| Formula | Symmetry | Case | Functional | Remark | Activation energy of diffusion at a fixed vacancy concentration [eV] |
|---|---|---|---|---|---|
| Ni₂Al₃ | P3̄m1 | Be diffusion via vacancies, substitutional on the Al site, paired with V_Al | RPBE on r²SCAN geometries | the same calculation in r2SCAN missed its lab check; an upper bound | 0.99 |
| Ta2C | P-3m1 | Os migration by the vacancy mechanism, on Ta's site, paired with a vacancy of Ta | DFT-r2SCAN | this method missed its lab check | 2.94 |
| CoSi2 | Fm-3m | Pd migration by the vacancy mechanism, starting from Pd on Si's site and a vacancy of Si, whose lowest pair has Pd moved to Co's site | RPBE on r²SCAN geometries | the same calculation in r2SCAN missed its lab check; a structure wasn't relaxed in its final electronic state; an upper bound | 0.82 |
| Ti₂AlC | P6₃/mmc | Li diffusion via vacancies, substitutional on the Al site, paired with V_Al | optB86b-vdW on r²SCAN geometries | the same calculation in r2SCAN missed its lab check; a structure wasn't relaxed in its final electronic state | 0.76 |
| HfN | Fm3̄m | K diffusion via vacancies, substitutional on the Hf site, paired with V_Hf | RPBE on r²SCAN geometries | the same calculation in r2SCAN missed its lab check | 4.17 |
| Ni₂Si | Pnma | Cu diffusion via vacancies, Ni-substitutional, in a pair with V_Ni, axes chosen so that c > a > b | PBEsol on r²SCAN geometries | the same calculation in r2SCAN missed its lab check | 1.18 |
| NbAl₃ | I4/mmm | Ni diffusion via vacancies, substitutional on the Al site, paired with V_Al | DFT-r2SCAN | this method missed its lab check | 1.96 |
| TiSi | Pnma | Ru diffusion via vacancies, on the Ti site, paired with a V_Ti, axes b < c < a | PBEsol on r²SCAN geometries | the same calculation in r2SCAN missed its lab check | 2.82 |
| Ru2Al3 | I4/mmm | Hf migration by the vacancy mechanism, on Al's site, paired with a vacancy of Al | PBEsol on r²SCAN geometries | the same calculation in r2SCAN missed its lab check; a lower, disordered structure isn't counted; an upper bound | 1.35 |
| Mo2C | Pbcn | Ga migration by the vacancy mechanism, on Mo's site, paired with a vacancy of Mo, axes a < c < b | PBEsol on r²SCAN geometries | the same calculation in r2SCAN missed its lab check | 2.55 |
| Ti₂AlN | P6₃/mmc | Sn diffusion via vacancies, substitutional on the Al site, paired with V_Al | DFT-r2SCAN | this method missed its lab check | 0.49 |
| NbB₂ | P6/mmm | Fe diffusion via vacancies, substitutional on the Nb site, paired with V_Nb | optB86b-vdW on r²SCAN geometries | the same calculation in r2SCAN missed its lab check; an upper bound | 4.56 |
| WC | P6̄m2 | Sn diffusion via vacancies, substitutional on the C site, paired with V_C | optB86b-vdW on r²SCAN geometries | the same calculation in r2SCAN missed its lab check; an upper bound | 3.31 |
| Pd2Si | P-62m | Os migration by the vacancy mechanism, on Pd's site, paired with a vacancy of Pd | PBEsol on r²SCAN geometries | the same calculation in r2SCAN missed its lab check | 1.43 |
| OsAl | Pm3̄m | Zr diffusion via vacancies, substitutional on the Al site, paired with V_Al | DFT-r2SCAN | this method missed its lab check; an upper bound | 3.96 |
| HfC | Fm3̄m | Sb diffusion via vacancies, substitutional on the Hf site, paired with V_Hf | optB86b-vdW on r²SCAN geometries | the same calculation in r2SCAN missed its lab check; a lower path may be missing | 3.15 |